Compound & Space group & Theory & Result \\
\hline
Co2Ni2Cu & R3m & r²SCAN & magnetic moment 1.00 Bohr magnetons per atom \\
Mg3Y2Co2 & Cmmm & r2SCAN+rVV10 & average DOS within approximately ±0.2 eV of the Fermi level 0.662 states/eV per atom \\